crystal, case, method, remark, "surface excess stress per side of the slab, parallel to the 5.06 Å cell axis (negative if compressive) [N/m]", half the slab's total excess 2D stress perpendicular to the 5.06 Å lattice vector (tensile positive) [N/m], magnitude of the excess stress σ_xy per face (x along the 5.06 Å cell edge) [N/m]
a free-standing (001) film of 2 cation layers cut from polar orthorhombic (Pca21) ZrO2, "polar axis c, with 2 H2O taken up on each face per 27 Å² cell", r²SCAN+rVV10, not checked against measurements; includes the effect of the field from its faces' net charge; it may have no barrier to the lower form; only metastable, -1.42, 1.26, 0.05